Calculated properties

As at the Te position (As_{Te}) (next to 2 Cd and 2 Zn) in monoclinic CdZn2SeTe2 in Cm, monoclinic (1 in 12) was studied in SG4 (remark: doubtful: it includes the strain energy of another functional's geometry), where its substitutional energy equals 1.16 eV.

Within HSE, Rb substituting for Fr (next to 3 Cl and 3 H) in Fr3HCl2 in P-3m1 (1 in 12) (remark: doubtful: it includes the strain energy of another functional's geometry) is found to have a substitutional energy of -0.06 eV.